First-principles data

Formula & Space group & System & Method & Remark & Result \\
\hline
η-Ti$_3$N$_2$ & - & - & r2SCAN meta-GGA & - & crystal elongation from the Wulff construction 1.1; ECS flatness 1; area fraction of the dominant facet family in the Wulff shape 91 %; ⟨γ⟩_Wulff 1.823 J m⁻²; E$_f$ of a 5 nm nanoparticle -1.488 eV per atom; sphericity of the equilibrium crystal shape 0.83 \\
CdSnSbP & Cc & - & G0W0 with spin-orbit coupling & - & calculated band gap 0.43 eV \\
TiP-type ZrAs(10$\bar{1}$0) slab & P6$_3$/mmc, hexagonal & - & r2SCAN+rVV10 & - & surface energy per unit area 1.40 J m⁻² \\
Mn$_3$FeGa$_2$ & Cm, monoclinic & - & r2SCAN meta-GGA & the magnetic order is undecided & net spin moment 0.00 μB per atom \\
Sc$_2$Co$_3$Ru & P6$_3$/mmc, hexagonal & - & r2SCAN meta-GGA & - & cell volume per atom 14.3 A^3/atom \\
Cu15Mg8Ge8MoTe32 & I-4 & - & r2SCAN+rVV10 & - & cell volume per atom 28.3 A^3/atom \\
Y$_{16}$PdAl$_{15}$O$_{48}$(11$\bar{1}$) slab & P$\bar{1}$, triclinic & - & r2SCAN meta-GGA & - & surface energy per unit area 1.60 J m⁻² \\
CuHf$_{15}$O$_{32}$ & P1, triclinic & - & r2SCAN meta-GGA & - & calculated band gap 0.65 eV \\
weberite-type La$_3$TaO$_7$ & - & Si interstitial & the study of a defect (r2SCAN, against HSE06's band edges) & - & ΔE$_f$ of the defect at midgap under optimal growth conditions for its formation -1.83 eV; interstitial formation energy at mid-gap (elemental reference) -2.70 eV \\
NbW$_7$ & Im$\bar{3}$m, cubic & - & r2SCAN meta-GGA & - & calculated band gap 0.00 eV \\
Ba$_2$HfTiO$_6$ & P4mm, tetragonal & ion: O, by: vacancy, directions: 3 & a search for hops corrected in HSE06 (with a learned potential, which alone relaxed some or all structures) & - & HSE06 hybrid-functional 3D percolation barrier for oxygen vacancy hopping 1.49 eV \\
BaNb$_7$O$_9$ & P4/mmm, tetragonal & - & DFT (PBEsol) & - & net spin moment 0.00 μB per atom \\
Fe$_{13}$Zn$_3$ & Amm2, orthorhombic & - & r2SCAN meta-GGA & - & largest local moment 2.87 Bohr magnetons; saturation magnetisation μ_0M_s 2.06 T; modulus of the electron spin polarization P(E$_F$) 50 %; energy of the lowest non-ferromagnetic order relative to the ferromagnetic state 87 meV per magnetic atom \\
BaP$_2$ & P2$_1$/c, monoclinic & - & r2SCAN meta-GGA & - & mass per unit volume 4.06 g cm⁻³; energy relative to the most stable decomposition products -5 meV atom⁻¹; atomisation energy per atom 3.94 eV per atom \\
stannite CuZn$_2$InS$_4$ & I$\bar{4}$2m, tetragonal & neutral Cu vacancy defect & r2SCAN with the RPA's correction & - & formation energy of a neutral Cu vacancy including the random phase approximation correction 1.33 eV \\
Y$_3$Ni$_2$Ge$_3$(010) slab & Cmcm, orthorhombic & - & the study of adsorption in HSE06 (starting from r2SCAN's structures) & - & HSE06 adsorption energy of O -1.303 eV \\
rock-salt MgS & - & Mg-site Na & r2SCAN, against HSE06's band edges & - & E$_A$ − E$_V$ 0.37 eV; depth of the defect's deepest level from the nearer band edge 0.37 eV \\
rhombohedral Al4C3 & R-3m & - & HSE06 hybrid DFT & - & minimum vertical separation between the two lowest conduction bands near the CBM (HSE06, up to 5 eV) 1.51 eV \\
KNaGeO$_3$ & Pna2$_1$, orthorhombic & - & HSE06 hybrid DFT & - & calculated band gap 5.01 eV \\
Hf$_2$V$_3$Co(01$\bar{1}$5) slab & R$\bar{3}$m, rhombohedral & no spin & r2SCAN meta-GGA & - & surface energy per unit area 2.70 J m⁻² \\
Cu$_2$CdSnTeS$_3$ & Cm, monoclinic & - & r2SCAN meta-GGA & - & mass per unit volume 5.20 g cm⁻³; energy relative to the most stable decomposition products 39 meV atom⁻¹; atomisation energy per atom 3.34 eV per atom \\
BiSb$_3$ & R$\bar{3}$m, rhombohedral & - & HSE06 with spin-orbit coupling & - & HSE06 band gap reduction due to spin-orbit coupling 0.00 eV \\
Ca2SnO4 & Pbam & - & r2SCAN meta-GGA & no self-trapped carrier was found & electron self-trapping energy 0.00 eV \\
Zr4TaAl3 & I4/mcm & (411) surface & r2SCAN meta-GGA & on (411), next to Al, Ta and Zr & dissociative chemisorption energy of H$_2$ with fragments on neighbouring sites at the r²SCAN level -2.05 eV \\